Calculated properties

Q: What does HSE06 give for N2TeZr2 (space group P-3m1, No. 164)?
A: The computed Eg is 0.0 eV.